Task: estimate the PBEsol result for YAuP2 (I-4m2).
Answer: mean atomic volume 19 Å³/atom